First-principles data

compound & symmetry & case & theory & remark & result \\
\hline
MgZn4S4Se & Imm2 & Ga substituting for Mg, 1 in 5 & GGA-PBEsol & doubtful: the moment doesn't fit the electron count, so bands are partly filled on this k-mesh & calculated largest eigenvalue gap in the neighborhood of the Fermi level 1.650 eV; calculated HOMO-LUMO gap 0.000 eV \\
LiNbO3-type ZnTiO3 & R3c & Pd substituting for Ti, 1 in 8 & GGA-PBEsol & - & substitution energy 8.3 eV \\